DFT results

water attack on cluster-modeled GaP (Ga(OH)₂(H₂O)-PH₂) with Ga-P bond rupture in aqueous solution (pure-water hydrolysis, 2 explicit water molecules added) was studied in ωB97M-V/SMD//B3LYP-D4 (remark: this method missed its lab check; in ωB97M-V/SMD it lies below a neighboring minimum, so is no barrier from that side; includes the metal's uptake of water; the metal may hold too few waters), where its Gibbs energy of the second transition state relative to the separated reactants (Ga-P breaks, 25 °C) equals 10.1 kJ/mol.
gaseous ScF3 (name: scandium trifluoride) was studied in ωB97X-D3(BJ), where its Sc-F distance (center to ligand) equals 1.846 Å and its F-Sc-F angle equals 120 degrees.